KCaPrCl6 (P-31c) by r2SCAN+rVV10 → principal component of the electric field gradient at the potassium site 0.38 ×10²¹ V/m², electric field gradient asymmetry η at the potassium nucleus 0.00, modulus of the potassium nuclear quadrupole coupling e²Qq/h 0.560 MHz, highest NQR transition frequency for K 0.280 MHz, principal component of the electric field gradient at the calcium site 0.33 ×10²¹ V/m², electric field gradient asymmetry η at the calcium nucleus 0.00
GdCuOTe (P4/nmm) by r2SCAN meta-GGA → principal component of the electric field gradient at the gadolinium site 16.4 ×10²¹ V/m², electric field gradient asymmetry η at the gadolinium nucleus 0.00, modulus of the gadolinium nuclear quadrupole coupling e²Qq/h 503 MHz, highest NQR transition frequency for Gd 251 MHz, principal component of the electric field gradient at the copper site -0.64 ×10²¹ V/m², electric field gradient asymmetry η at the copper nucleus 0.00
Ca2RhSb2 (C2/m) by r2SCAN+rVV10 → principal component of the electric field gradient at the rhodium site 5.68 ×10²¹ V/m², electric field gradient asymmetry η at the rhodium nucleus 0.31
TaFe2Pd (P4/mmm) by r2SCAN meta-GGA → principal component of the electric field gradient at the palladium site -3.10 ×10²¹ V/m², electric field gradient asymmetry η at the palladium nucleus 0.00, modulus of the palladium nuclear quadrupole coupling e²Qq/h 49.5 MHz, highest NQR transition frequency for Pd 14.9 MHz
Cr2Mn4Zn3C3 (C2/c) by r2SCAN meta-GGA → principal component of the electric field gradient at the chromium site 2.27 ×10²¹ V/m², electric field gradient asymmetry η at the chromium nucleus 0.67, modulus of the chromium nuclear quadrupole coupling e²Qq/h 8.25 MHz, highest NQR transition frequency for Cr 4.42 MHz
BaSb2Te4 (Cmcm) by r2SCAN+rVV10 → principal component of the electric field gradient at the barium site 6.47 ×10²¹ V/m², electric field gradient asymmetry η at the barium nucleus 0.03, modulus of the barium nuclear quadrupole coupling e²Qq/h 36.9 MHz, highest NQR transition frequency for Ba 18.5 MHz, principal component of the electric field gradient at the antimony site -5.49 ×10²¹ V/m², electric field gradient asymmetry η at the antimony nucleus 0.20
TlBaYBr6 (P-31c) by r2SCAN+rVV10 → principal component of the electric field gradient at the thallium site 3.88 ×10²¹ V/m², electric field gradient asymmetry η at the thallium nucleus 0.00, principal component of the electric field gradient at the barium site 5.28 ×10²¹ V/m², electric field gradient asymmetry η at the barium nucleus 0.00, modulus of the barium nuclear quadrupole coupling e²Qq/h 30.1 MHz, highest NQR transition frequency for Ba 15.1 MHz
HfP2S6 (P4_2/m) by r2SCAN meta-GGA → principal component of the electric field gradient at the hafnium site 20.3 ×10²¹ V/m², electric field gradient asymmetry η at the hafnium nucleus 0.00, modulus of the hafnium nuclear quadrupole coupling e²Qq/h 1651 MHz, highest NQR transition frequency for Hf 354 MHz, principal component of the electric field gradient at the phosphorus site 1.15 ×10²¹ V/m², electric field gradient asymmetry η at the phosphorus nucleus 0.21
Nb12RhAu3 (Pmmm) by r2SCAN meta-GGA → principal component of the electric field gradient at the rhodium site -0.36 ×10²¹ V/m², electric field gradient asymmetry η at the rhodium nucleus 0.04
SrIr2O6 (P-31m) by r2SCAN meta-GGA → principal component of the electric field gradient at the strontium site -4.29 ×10²¹ V/m², electric field gradient asymmetry η at the strontium nucleus 0.05, modulus of the strontium nuclear quadrupole coupling e²Qq/h 31.6 MHz, highest NQR transition frequency for Sr 5.27 MHz, principal component of the electric field gradient at the oxygen site 6.62 ×10²¹ V/m², electric field gradient asymmetry η at the oxygen nucleus 0.73
TaNi12Si3 (P4/mmm) by r2SCAN meta-GGA → principal component of the electric field gradient at the tantalum site 5.38 ×10²¹ V/m², electric field gradient asymmetry η at the tantalum nucleus 0.00, modulus of the tantalum nuclear quadrupole coupling e²Qq/h 412 MHz, highest NQR transition frequency for Ta 88.4 MHz
TlZr2TaO8 (Cmmm) by r2SCAN meta-GGA → principal component of the electric field gradient at the tantalum site 11.6 ×10²¹ V/m², electric field gradient asymmetry η at the tantalum nucleus 0.80, modulus of the tantalum nuclear quadrupole coupling e²Qq/h 886 MHz, highest NQR transition frequency for Ta 177 MHz